Compound  Symmetry  System  Theory  Remark  Electron band mass [mₑ]
orthorhombic MgV₂O₅  No. 63  -  PBEsol  -  2.27
monoclinic RbKCuP  No. 11  -  HSE06  -  0.43
CdI2-type hafnium(IV) sulfide  -  -  HSE06+D3  -  0.59
orthorhombic scandium sesquioxide (Sc₂O₃)  No. 61  (100) biaxial strain, ε = +3.6%  PBEsol  doubtful: the result may have an error that comes from the set-up or the analysis  2.70
La2TaNbO8  C2  -  vdW-DF-C09  doubtful  2.98
rhombohedral ordered Ga₀.₂₅Al₀.₇₅P₀.₇₅As₀.₂₅  No. 160  -  HISS+SOC  -  0.31
NaBiHf2O6  C2/m  on the lattice of NaBiTi2O6  HSE06  -  1.35
Ba2Sr2SiGe  P-4m2  -  AK13  doubtful  1.76
monoclinic HfSn₃O₈  No. 3  -  PBEsol  -  0.27
monoclinic ordered KAl₀.₅Ga₀.₅S₂  No. 5  using the Rb₂AlGaS₄ cell parameters  TASK  -  2.28
monoclinic ordered Hf₀.₅Zr₀.₅Mo₂O₈  No. 5  (001) biaxial strain, ε = +0.5%  PBEsol  -  1.62
Zn4S2SeTe  Pm  -0.8% biaxial strain in the (001) plane  PBEsol  -  0.14